a single Ir adatom on Al(111) under 3% of biaxial tension by r²SCAN+rVV10 => minimum adatom–Al distance at the TS of the lowest-barrier hop 2.31 Å, hTS of the easiest hop (zero at the clean surface's outermost atom) 1.52 Å, atoms-in-molecules (AIM) charge at the saddle point of the minimum-barrier hop -2.31 e, abs(ms) of the adatom from Hirshfeld partitioning, saddle point of the lowest-barrier hop 0.00 Bohr magnetons